- wurtzite gallium mononitride, Beᵢ-Mn_Ga, charge +1, spin 5/2, about Cs symmetry, nucleus: N with 1 Be at 1.66 Å, 3 Ga at 1.98 to 2.06 Å and 1 Mn at 2.18 Å, 2.18 Å from the atom with the most spin, mean of 2 alike: DD-PBE0 on HSE06 geometries isotropic ¹⁴N hyperfine coupling a 2.96 MHz, axial ¹⁴N hyperfine coupling b (A∥ = a + 2b) 0.46 MHz, quadrupole coupling eQVzz/h of ¹⁴N -1.15 MHz, net spin on the atom (in its Voronoi cell) 0.068 electrons
- adsorbed SF₄ on a bare monoclinic ZrO₂ (1̄11) surface, non-dissociative adsorption, θ = 0.75 nm⁻²: ωB97M-V//r²SCAN+rVV10 (remark: not checked against measurements; at best metastable, as a reacted form is lower in r2SCAN+rVV10) adsorption energy (negative if bound) -0.82 eV
- 4H-SiC (P63mc) with a substitutional Zn concentration of 1.3×10²¹/cm³ (2.78% of Si lattice sites), periodically repeated neutral dopants, h site coordinated by 4 C, r2SCAN lattice constants of the pristine host, site symmetry 3m, no SOC: r2SCAN meta-GGA (remark: not checked against measurements; another form is close in energy, and other methods may prefer it) magnetic moment per dopant 1.93 μB, magnetic moment on Zn 0.17 μB, magnetic moment on Zn's neighbors 0.66 μB
- ordered AlSb₀.₇₅As₀.₂₅ in P4̄3m, point defect Cᵢ, chemically ordered alloy: DD-RSH-CAM (remark: a lower state may be missing; this method missed its lab check) lowest stable charge -2 e
- ZrN in Fm-3m, cleavage on the (111) plane, cut between atomic planes 1.32 Å apart, with N outermost on one side and Zr on the other: r²SCAN+rVV10 on r²SCAN geometries (remark: not checked against measurements; r2SCAN probably overstates the clean faces' magnetism) relaxed work of separation (both faces together, in the 1×1 cell) 6.26 J/m², rigid work of separation (both faces together, unrelaxed) 9.99 J/m², peak traction (in rigid separation, estimated at r2SCAN's peak opening) 56.2 GPa
- bare monoclinic HfO2(-111), band of the Si-N stretch of N bonded to two C, Hf and Si (mixed with the symmetric Si-C stretch of CH3 bonded to Si; symmetric N-C stretch of CH3 bonded to N; one mode per cell) at the reacting site after the step SiMe2(NMe2)2 → SiMe2(NMe2)* + NMe2*, 1.3 nm² cell: DFT (PBEsol) (remark: not checked against measurements; the product may have lower forms; rough, from few k-points) infrared intensity (per cell, summed over both in-plane directions) 15 km/mol
- a-Si₃N₄ (4.3 F nm⁻², 4.3 NH nm⁻²), etch step (*N)2(*NH)SiF + H2O(g) → (*N)2SiF(OH)···*NH2 (H2O adding across the Si-N back bond (to *NH)), Si with F at 1.59 Å and N at 1.69, 1.80 and 1.84 Å in the initial state, 1.16 nm² per cell: rev-vdW-DF2//r²SCAN+rVV10 (remark: not checked against measurements; one patch of a glass that a learned potential made; one site of one small amorphous model; the surface is metastable, as it has a lower form) adsorption energy before reaction (negative if bound) -0.58 eV
- Mo(110), with half a layer of O in threefold hollows (2×1), surface O atom (bonded to 3 Mo, and to Hf of the adsorbate; 0.3 Å above the adsorbate-free surface's top heavy atom) beside reacted Hf(MeCp)2Me(OMe) (split into C13H17HfO (on Mo and O) and CH3 (on Mo)), coverage 0.55 per nm²: PBEsol ΔSCF on r²SCAN+rVV10 geometries (remark: its lab check passed, but had no case like this; other products may be lower) core-level O 1s binding energy (from the Fermi level, calibrated to one measured line) 531.04 eV
- interstitial P in the subsurface region of the Si-terminated h-MoSi₂(101̄1) surface, 1.4 P/nm², most stable site at a depth of 2.15–4.3 Å: BEEF-vdW on rescaled rev-vdW-DF2 geometries (remark: the same calculation in rev-vdW-DF2 missed its lab check on pure metals; metastable, as a structure with a displaced host atom lies over 1 eV lower) absorption energy (P taken from gaseous PH3 minus 3/2 H2, negative if exothermic) 4.25 eV, energy relative to P on the surface 5.54 eV
- an N dangling bond (backed by two Si) with added H near the interface of Si3N4 on the polar faces of Al0.25Ga0.75N, 5.3 Å into the amorphous Si3N4 from interface 1, the metal face, (0001), of Al0.25Ga0.75N against Si3N4: r2SCAN meta-GGA (remark: one site in one model; a lower structure may be missing; a form with H as a separate proton is probably lower; not checked against measurements) binding energy (positive if bound) relative to interstitial H 5.7 Å into the amorphous Si3N4 (Fermi level at the VBM of Al0.25Ga0.75N) -0.66 eV
- wurtzite aluminium nitride in P6₃mc, Ge_Al-Ga_Al, charge 0, spin 1/2, about Cs symmetry, nucleus: N with 3 Al at 1.86 to 1.89 Å and 1 Ge at 1.99 Å, 1.99 Å from the atom with the most spin: DD-PBE0 on HSE06 geometries (remark: this charge is never the stable one) isotropic ¹⁴N hyperfine coupling a 72.0 MHz, axial ¹⁴N hyperfine coupling b (A∥ = a + 2b) 5.57 MHz, quadrupole coupling eQVzz/h of ¹⁴N 1.42 MHz, net spin on the atom (in its Voronoi cell) 0.131 electrons
- beta-gallium sesquioxide, Zn_Ga-Cl_O, charge +1, spin 1/2, on the Ga site with 4 O at a mean 1.84 Å and the O site with 3 Ga at a mean 1.91 Å, about C1 symmetry, nucleus: Ga with 4 O at 1.81 to 1.89 Å, 3.26 Å from the atom with the most spin: HSE06 hybrid DFT (remark: the isotropic part lacks core polarization) principal ⁶⁹Ga hyperfine value (smallest in size) -34.0 MHz, principal ⁶⁹Ga hyperfine value (middle in size) -34.8 MHz, principal ⁶⁹Ga hyperfine value (largest in size) -36.1 MHz
- Al₂O₃/cation-terminated In₀.₅Ga₀.₅As(001), Ga atom (bonded to 1 O at 1.83 Å and 2 As at 2.45 to 2.47 Å; 3.2 Å from the defect's centre; 0.6 Å into the In0.5Ga0.5As from the interface) at an O vacancy (charge 0; 0.8 Å into the amorphous Al2O3 from the interface) in a stack: PBEsol ΔSCF on HSE06 geometries (remark: atoms' shifts narrowly missed their lab check; one small model of the interface; the alloy is an ordered stand-in; atoms move off their sites) core-level Ga 2p binding-energy shift (relative to the same atom without the defect) 0.09 eV, initial-state part of the Ga 2p shift (relative to the same atom without the defect) 0.40 eV, final-state (screening) part of the Ga 2p shift (relative to the same atom without the defect) -0.31 eV
- isolated Zr adatom on single-layer MoTe₂: r²SCAN+rVV10 distance to the nearest Te atom (at the easiest hop's saddle) 2.87 Å, height above the clean surface's outermost atom (at the easiest hop's saddle) 2.20 Å, Bader charge (at the easiest hop's saddle) 0.65 e, magnitude of its Hirshfeld spin moment (at the easiest hop's saddle) 2.69 μB
- one Zn atom on free-standing monolayer 1H-MoSe2 with O in place of one Se of the upper face, where it lands from above: r²SCAN+rVV10 (remark: this method missed its lab check) height above the sheet's mid-plane 3.34 Å
- reconstructed variant of F-bearing amorphous Al₂O₃, recoil ejection of O from the surface, outward normal impulse on the oxygen atom, bound to the surface via 3 aluminum neighbors and recessed 1.41 Å from the highest atom, recoil energy 12.66 eV, one trajectory in a 1.11 nm² cell at 0 K: r²SCAN molecular dynamics (remark: a learned potential made the glass) kinetic energy of the O along the normal (at 58.94 fs) 0.96 eV